Calculated properties

Compound; Case; Method; Remark; Elastic constant C44 [GPa]; Elastic constant C55 [GPa]; Elastic constant C66 [GPa]
Al:HfO2 (polar Pca2_1, 12.5% cation substitution, dopants clustered on adjacent sites, compensating vacancies on 3.12% of O sites); stress-free, Hf28Al4O62 cell, single domain, axis 1 the long one and 3 along the polarization as counted from fluorite; DFT-r2SCAN; not checked against measurements; 91; 62; 114